According to ωB97M-V//ωB97X-D3(BJ), gaseous GeMe3(StBu) (name: (tert-butanethiolato)trimethylgermane) (remark: not checked against measurements; the ion is at best metastable) has an adiabatic electron affinity of -0.61 eV and an anion vertical detachment energy of 1.16 eV.

According to r2SCAN, a fluorine–hafnium defect pair (Fᵢ–Hf_In) in IGZO [#10] (Ga/Zn row ordering, q = 0, In site with 6 In–O bonds of 2.17–2.23 Å) has a Bader charge of O (mean over 2 atoms 1.9 Å from the defect's centre) of -1.27 e, a Bader charge of O (one atom 2.1 Å from the defect's centre) of -1.31 e, a Bader charge of O (one atom 2.2 Å from the defect's centre) of -1.32 e, a Bader charge of Zn (mean over 2 atoms 2.5 Å from the defect's centre) of 1.37 e, a Bader charge of In (one atom 2.7 Å from the defect's centre) of 1.96 e and a Bader charge of O (one atom 3.0 Å from the defect's centre) of -1.32 e.

At the rev-vdW-DF2 level, AlH(CH₃)Cl(ads) → AlH(CH₃)(ads) + Cl(ads) on NiAl(110) with mixed Al/Ni termination shows a Al-Cl distance in the transition state (breaking bond) of 4.12 Å, a magnitude of the transition state's imaginary frequency (rigid slab) of 87 cm-1, a net Bader charge on the adsorbate in the transition state of -0.02 e and a zero-point correction to the forward barrier of -0.02 eV.

According to RPBE//rev-vdW-DF2, the decomposition of adsorbed Ta(NH₃)F₂ to adsorbed Ta(NH₃)F and adsorbed F on the nitrogen-terminated (101̄1) face of ε-TaN has an activation barrier from the adsorbed reactant of 0.84 eV.

According to HSE06-D3(BJ)//r²SCAN+rVV10, trichloro(propyl)silane adsorbed on methylated amorphous SiO2 (a model of SiOCH), with 2.8 Si-CH3 and 1.4 OH per nm² (1.45 nm² cell) (remark: not checked against measurements; one patch of a glass that a learned potential made; the slab may have a lower form) has a molecular adsorption energy (negative if bound) of -0.81 eV.

According to HSE06 on r²SCAN geometries, an O atom (bonded to 4 In; 2.94 Å from the defect) at an O vacancy holding one H (charge +1; as H on metal; the missing O was bonded to 1 In and 2 Ga; nearest metals Ga at 1.7 Å, In at 2.2 Å, Ga at 2.4 Å, Ga at 2.7 Å and Ga at 3.5 Å) in a-In-Ga-O (cation ratio In:Ga = 3:1) (remark: such values missed their lab check; a learned potential made the glass) has a quadrupole coupling C_Q of ¹⁷O of 2.89 MHz.

At the HISS level, interstitial F in a non-crystalline In-Ga-Zn mixed oxide (In:Ga:Zn = 10:1:1 by moles of metal) (fluoride site in the -1 state, F bound to 2 In (2.26, 2.31 Å), EF at the CB edge, ref. ½F₂) (remark: a learned potential made the glass; not checked against measurements; one site in one model) shows a formation energy (charge -1) of -4.21 eV.

At the r²SCAN-D4/SMD//B3LYP-D4 level, the aqueous cleavage of the Si-O bond of Si(NH2)3-OSiH3 (a cluster model of silicon oxynitride) by water (helped by H3PO4) (3 further explicit waters, etchant at 1 mol/L, associative path) (remark: this method missed its lab check; the change with temperature is unreliable; probably overstates the barrier, as another protonated group would leave first) shows a log10 of the Eyring rate per bond in s⁻¹ (80 °C, 1 mol/L of etchant) of -0.9 and a log10 of the Eyring rate per bond in s⁻¹ (160 °C, 1 mol/L of etchant) of 1.6.

At the r2SCAN level, the hydrogen interstitial (Hᵢ) in anatase titanium dioxide (defect charge of +1) shows a Bader charge of O (mean over 2 atoms 2.9 Å from the defect's centre) of -1.17 e, a Bader charge of O (one atom 3.0 Å from the defect's centre) of -1.17 e, a Bader charge of Ti (mean over 2 atoms 3.2 Å from the defect's centre) of 2.33 e, a Bader charge of O (mean over 2 atoms 3.2 Å from the defect's centre) of -1.16 e, a Bader charge of O (one atom 3.7 Å from the defect's centre) of -1.16 e and a Bader charge of O (mean over 2 atoms 4.0 Å from the defect's centre) of -1.15 e.

At the r²SCAN molecular dynamics level, the nitrogen recoil atom in silicon nitride (β-Si3N4 structure, on a threefold axis, bonded to 3 Si, 182-atom cell at 0 K, kicked along [-0.73 0.22 0.51 1], 40° from pointing at a bonded neighbour, on a line that passes 0.4 Å from the Si atom 4.3 Å ahead, one trajectory after a recoil of 32.6 eV) shows a number of vacant N sites left of 1, a number of vacant Si sites left of 0.00, a number of atoms left out of place (interstitial, shifted or on another element's site) of 2, a number of atoms that took a like atom's site of 1 and a final distance of the struck atom from its site of 2.8 Å.

At the LAK on r²SCAN geometries level, β-Ga2O3 (C2/m) with Br on 5.56% of the O sites (3.2×10²¹ cm⁻³) (periodic array of neutral dopants, site beside 3 Ga (1 of them tetrahedral), at the undoped r2SCAN lattice, no spin-orbit coupling) (remark: the same calculation in HSE06 missed its lab check; forms that distort the whole host were lower) shows a rise of the absorption edge (undoped host with as many electrons in rigid bands) of 1.893 eV, an optical effective mass (undoped host with as many electrons in rigid bands) of 0.587 m_e and a unscreened plasma energy (undoped host with as many electrons in rigid bands) of 2.73 eV.

At the HSE06 level, a substitutional tin impurity at the zinc site (Sn_Zn) in wurtzite zinc oxide [#186] (charge +1, spin 1/2, about C3v symmetry, nucleus: O with 1 Sn at 2.02 Å and 3 Zn at 2.04 Å, 2.02 Å from the atom with the most spin, mean of 4 alike) (remark: probably depends on the cell's size) shows a net p spin on the atom (in its PAW sphere) of 0.040 electrons.

According to ωB97M-V/SMD//B3LYP-D4, the aqueous-phase HF attack that cleaves the Al–O bond of the Al-silicate model cluster Al(OH)₂(H₂O)-OSi(OH)₃ (plus 3 explicit H2O, etchant conc. 1 M, route beginning with attachment of the incoming group to the metal) (remark: this method missed its lab check; the metal has fewer neighbors than in many solids, so may react far more easily than its film; the metal may hold too few waters; ωB97M-V's barriers on metals are below measured ones; forms with a further bridge, which can be much lower, were left out) has a gas-phase electronic part of the Gibbs energy barrier at 25 °C of 64.0 kJ/mol, a continuum solvation part of the Gibbs energy barrier at 25 °C of -23.2 kJ/mol, a zero-point part of the Gibbs energy barrier at 25 °C of -2.1 kJ/mol, a thermal enthalpy part of the Gibbs energy barrier at 25 °C of -2.7 kJ/mol and an entropic (-TΔS) part of the Gibbs energy barrier at 25 °C of 5.6 kJ/mol.

According to ωB97M-V//ωB97X-D3(BJ), the reaction AlHI(g) + e⁻ → AlH⁻(g) + I(g) (remark: not checked against measurements) has a thermochemical threshold energy at 0 K of 1.94 eV.

According to HSE06 (partly with r²SCAN force constants) + T-matrix and Boltzmann transport, substitutional tungsten (W_Ge) in diamond-cubic germanium (neutral defect with 2 unpaired electrons, concentration 1 × 10²⁰ cm⁻³) (remark: the same calculation in r2SCAN missed its lab check; leaves out scattering by the defect's spin or reorientation; from a small supercell, whose images affect the defect strongly) has a mean phonon-defect scattering rate from the mass change alone (0.5 THz) of 0.026 ns⁻¹, a mean phonon-defect scattering rate from the mass change alone (1 THz) of 0.59 ns⁻¹, a mean phonon-defect scattering rate from the mass change alone (1.5 THz) of 7.4 ns⁻¹, a mean phonon-defect scattering rate from the mass change alone (2 THz) of 60 ns⁻¹, a mean phonon-defect scattering rate from the mass change alone (3 THz) of 22 ns⁻¹ and a mean phonon-defect scattering rate from the mass change alone (4 THz) of 9.2 ns⁻¹.

According to r2SCAN, a substitutional gold impurity at the gallium site (Au_Ga) in wurtzite gallium nitride [#186] (net spin moment: 2 μB for charge 0, 1 μB for charge -1) (remark: such values missed their lab check) has an emission width at 0 K (electron capture at charge 0) of 0.31 eV and an emission width at 0 K (hole capture at charge -1) of 0.31 eV.